DFT results

Crystal, Space group, Method, Result
K3LaY2Te6, C2/m, DFT-PBEsol, ε(0) 13.3
Zn3SeTe2, "P6_3mc, #186", PET-MAD-S 1.6 (machine-learned potential), GH 25.64 GPa; Hill-averaged Young's modulus 65.80 GPa; single-crystal elastic constant C11 86.18 GPa; single-crystal elastic constant C12 35.15 GPa; single-crystal elastic constant C13 27.48 GPa; single-crystal elastic constant C33 102.8 GPa